Task: estimate the optB88-vdW result for a neutral vacant platinum site (site 1 of 3) in Pt$_{3}$Sn$_{2}$S$_{3}$Se$_{7}$ in No. 156 (45-atom supercell).
Answer: D(E) averaged from about 0.4 eV below to about 0.4 eV above E$_{F}$ 0.291 states/eV per atom